DFT results

* elemental sulfur (P3121): DFT-PBE (remark: doubtful: it relaxed to a cell whose proportions differ from the given one's by over 8%) modulus of rigidity (Hill average) 6.23 GPa, polycrystalline Young's modulus (Hill) 15.61 GPa, elastic modulus C11 6.87 GPa, elastic modulus C12 2.78 GPa, elastic modulus C13 5.02 GPa; vs measured: S (Fddd): Young's modulus = 19.5 GPa; S (amorphous, glassy): shear modulus = 2.1 GPa (273 K)
* cobalt nickel silicide CoNi3Si8 (Cmmm): MACE-MPA-0 (machine-learned potential) formation energy from the elements -0.40 eV/atom